{"formula": "orthorhombic SnTaTi2", "sg": "Cmcm", "xc": "r²SCAN", "formation energy [eV per atom]": -0.31}
{"formula": "tetragonal Cu2GaS4Sc", "sg": "I-42m", "case": "same cell size and shape as Cu2GaAlS4", "xc": "GGA-PBEsol", "lowest optical phonon at the zone centre (negative if imaginary) [cm⁻¹]": 45.71}
{"formula": "tetragonal BaCo2Ge2", "sg": "I4/mmm", "case": "same cell size and shape as CaCo2Ge2", "xc": "SOGGA", "density of states within about 0.2 eV of the Fermi level [states/eV per atom]": 0.575}
{"formula": "orthorhombic P5Ta3", "sg": "Cmcm", "case": "+1.5% (010) biaxial strain", "xc": "TM", "remark": "doubtful: this method may have relaxed the cell to another structure than the given one", "volume [Å³ per atom]": 17.2}
{"formula": "trigonal AlIn5N6", "sg": "P3m1", "xc": "M06", "calculated band gap [eV]": 1.54}
{"formula": "trigonal As2GaIn2Sb", "sg": "P-3m1", "case": "shear strain of +3.38% between the [0001] and [1-100] directions", "xc": "r²SCAN", "density of states within about 0.2 eV of the Fermi level [states/eV per atom]": 0.428, "energy relative to the unstrained cell [meV/atom]": 3.210, "shear stress [GPa]": 1.259}
{"formula": "trigonal Pt3S8W", "sg": "P-3m1", "xc": "rVV10", "bulk modulus [GPa]": 51}
{"formula": "orthorhombic SiSr", "sg": "Pnma", "xc": "r2SCAN+rVV10", "density of states within about 0.2 eV of the Fermi level [states/eV per atom]": 0.254}